| Crystal | Space group | System | Method | Result |
|---|---|---|---|---|
| yttrium aluminum germanide (YAlGe) | Cmcm, No. 63 | (100) facet, 4.1 Å film | PBE | mean nearest-neighbour distance 2.734 angstrom; distance between the top and bottom atomic planes of the slab 1.999 angstrom; shortest interatomic distance 2.645 angstrom |
| WC-type TaN(11-20) slab | - | 5.9 Å film | PBE | mean nearest-neighbour distance 2.119 angstrom; distance between the top and bottom atomic planes of the slab 4.210 angstrom; shortest interatomic distance 2.062 angstrom |
| intermetallic AgAl(11-20) slab | P-6m2, No. 187 | 8.9 Å film | PBE | mean nearest-neighbour distance 2.719 angstrom; distance between the top and bottom atomic planes of the slab 7.182 angstrom; shortest interatomic distance 2.675 angstrom |
| ScCu2PS2 | I4/mmm | (100) surface, 3.7 Å film | PBEsol | mean nearest-neighbour distance 2.267 angstrom; distance between the top and bottom atomic planes of the slab 3.921 angstrom; shortest interatomic distance 2.155 angstrom |
| HfTiSe4 | C2/m | sheet, 1 layer | r2SCAN+D3(BJ) | mean nearest-neighbour distance 2.589 angstrom; thickness d from the bottommost to the topmost atom 3.115 angstrom; a-axis length 3.662 angstrom; lattice constant b 6.336 angstrom |
| intermetallic CuIn2(010) slab | C2/m, No. 12 | 7.1 Å film | PBE | mean nearest-neighbour distance 2.613 angstrom; distance between the top and bottom atomic planes of the slab 5.370 angstrom; shortest interatomic distance 2.560 angstrom |
| PtCu6 | C2/m | (100) surface, 12.9 Å film | PBE | mean nearest-neighbour distance 2.537 angstrom; distance between the top and bottom atomic planes of the slab 12.13 angstrom; shortest interatomic distance 2.490 angstrom |
| ordered AlP0.4As0.6(100) slab | I-4m2, No. 119 | 5.9 Å film | PBEsol | mean nearest-neighbour distance 2.392 angstrom; distance between the top and bottom atomic planes of the slab 4.476 angstrom; shortest interatomic distance 2.345 angstrom |
| titanium chromium antimonide (TiCrSb2) | P-3m1, No. 164 | (11-20) facet, 6.1 Å film | PBEsol | mean nearest-neighbour distance 2.682 angstrom; distance between the top and bottom atomic planes of the slab 4.040 angstrom; shortest interatomic distance 2.656 angstrom |
| CoSi2 | P-3m1 | (11-20) surface, 5.6 Å film | PBE | mean nearest-neighbour distance 2.250 angstrom; distance between the top and bottom atomic planes of the slab 4.026 angstrom; shortest interatomic distance 2.211 angstrom |
| intermetallic SrPb(010) slab | Cmcm, No. 63 | 18.3 Å film | PBEsol | mean nearest-neighbour distance 3.274 angstrom; distance between the top and bottom atomic planes of the slab 15.26 angstrom; shortest interatomic distance 3.094 angstrom |
| Lu2Si2O7(110) slab | C2/m, No. 12 | 15.9 Å film | PBE | mean nearest-neighbour distance 1.739 angstrom; distance between the top and bottom atomic planes of the slab 14.87 angstrom; shortest interatomic distance 1.627 angstrom |
| Hf2Zr4C3N3(100) slab | C2/m, No. 12 | 14.7 Å film | PBE | mean nearest-neighbour distance 2.229 angstrom; distance between the top and bottom atomic planes of the slab 13.06 angstrom; shortest interatomic distance 2.132 angstrom |
| CoAuGeSi(100) slab | Pmn21, No. 31 | 3.6 Å film | PBEsol | mean nearest-neighbour distance 2.284 angstrom; distance between the top and bottom atomic planes of the slab 2.546 angstrom; shortest interatomic distance 2.157 angstrom |
| ordered W0.5Mo0.5Si2 | - | film with its surfaces parallel to the (010) planes, about 8 Å thick ({001} on the underlying tetragonal axes), with Al for the outermost Si | PBE | mean nearest-neighbour distance 2.606 angstrom; thickness d from the bottommost to the topmost atom 6.637 angstrom; separation between a replacement atom and the closest atom in the rest of the thin film 2.641 angstrom |
| intermetallic MgIn2 | - | film with its surfaces parallel to the (010) planes, about 9 Å thick ({001} on the underlying tetragonal axes), with Cd for the outermost In | PBEsol | mean nearest-neighbour distance 3.097 angstrom; thickness d from the bottommost to the topmost atom 6.399 angstrom; separation between a replacement atom and the closest atom in the rest of the thin film 3.076 angstrom |
| intermetallic ScTaAl2(100) slab | Pmn21, No. 31 | 7.6 Å film | PBEsol | mean nearest-neighbour distance 2.731 angstrom; distance between the top and bottom atomic planes of the slab 6.657 angstrom; shortest interatomic distance 2.645 angstrom |
| gallium phosphide (GaP) | - | (110) facet, 5.8 Å film | r²SCAN | mean nearest-neighbour distance 2.335 angstrom; distance between the top and bottom atomic planes of the slab 4.252 angstrom; shortest interatomic distance 2.318 angstrom |
| AlSc2N3 | I4/mmm | (001) surface, 13.1 Å film | r²SCAN | mean nearest-neighbour distance 2.059 angstrom; distance between the top and bottom atomic planes of the slab 10.64 angstrom; shortest interatomic distance 2.017 angstrom |
| intermetallic PtNi2(110) slab | I4/mmm, No. 139 | 7.5 Å film | PBEsol | mean nearest-neighbour distance 2.427 angstrom; distance between the top and bottom atomic planes of the slab 5.629 angstrom; shortest interatomic distance 2.360 angstrom |
| Sb2SeTe2 | R3m, No. 160 | freestanding sheet, 3 layers | PBE+D3(BJ) | mean nearest-neighbour distance 2.962 angstrom; thickness d from the bottommost to the topmost atom 26.80 angstrom; avg. interlayer spacing 9.779 angstrom |
| intermetallic ThCo2Sn2(100) slab | P4/nmm, No. 129 | 8.8 Å film | PBEsol | mean nearest-neighbour distance 2.492 angstrom; distance between the top and bottom atomic planes of the slab 7.648 angstrom; shortest interatomic distance 2.444 angstrom |
| W3Te4S2 | - | freestanding sheet | PBEsol | mean nearest-neighbour distance 2.536 angstrom; thickness d from the bottommost to the topmost atom 3.892 angstrom; a-axis length 5.822 angstrom; average distance from Te to its 3 nearest neighbors 2.715 angstrom; average distance from S to its 3 nearest neighbors 2.393 angstrom |
| PbSi5 | P3m1 | (11-20) surface, 4.0 Å film | PBEsol | mean nearest-neighbour distance 2.461 angstrom; distance between the top and bottom atomic planes of the slab 3.136 angstrom; shortest interatomic distance 2.339 angstrom |